formula, symmetry, method, modulus of rigidity (Hill average) [GPa], aggregate Young's modulus Y (VRH) [GPa], elastic constant C11 [GPa], elastic constant C12 [GPa], elastic constant C13 [GPa], elastic constant C33 [GPa]
ordered Cd0.4Zn0.6S0.6Se0.4, "R3m, No. 160", PET-MAD-S 1.6 (machine-learned potential), 23.13, 61.61, 94.57, 42.52, 39.78, 117.9